Calculated properties

ωB97X-D3(BJ) gives the transition state of the gas-phase addition Nb((CH3)3CN)(N(CH3)2)3 + BCl3 → Nb(BCl2NC(CH3)3)(N(CH3)2)3Cl (singlet path, step 2 of 2) a length of the B–Cl bond that is cleaved in the reaction of 2.13 angstrom, a Mayer bond index of the B-Cl bond that the reaction cleaves of 0.63, a Nb–Cl separation for the bond created by the reaction of 2.68 angstrom, a Nb-Cl MBO (bond formed on reaction) of 0.60, a B–N separation for the bond created by the reaction of 1.45 angstrom and a B-N MBO (bond formed on reaction) of 1.15.